{"compound": "monoclinic ZnCd₂O₂Cl₂", "space_group": "C2/m", "method": "r²SCAN", "electron effective mass [m_e]": 0.26}
{"compound": "orthorhombic Cs₃SbO₄", "space_group": "Imm2", "method": "r²SCAN", "electron effective mass [m_e]": 0.44}
{"compound": "tetragonal ZnTe", "space_group": "I4/m", "method": "HSE06", "density [g/cm³]": 4.634, "mean distance to the nearest neighbour [Å]": 2.625, "lattice constant a [Å]": 11.30, "lattice constant c [Å]": 4.335, "mean distance from the Te site to its 4 nearest neighbours [Å]": 2.679, "experiment": "ZnTe (zincblende, F-43m): density = 5.636 g/cm³"}
{"compound": "TaAu6Sb", "space_group": "P4/mmm", "method": "PBEsol", "lowest optical phonon at the zone centre (negative if imaginary) [cm⁻¹]": 38.18}